- In₅Ga₃P₆Sb₂ (Fmm2, No. 42), neutral vacant indium site (Va_In) (next to 4 P), 32-atom cell: GAM (remark: doubtful) total spin moment per cell 0.448 μB, largest single-site spin moment (m_max) 0.032 μB
- ordered inverse spinel Zn₂TiO₄, manganese replacing zinc (Mn_Zn) (4-fold site), 1 in 8: TASK total spin moment per cell 5 μB, largest single-site spin moment (m_max) 4.540 μB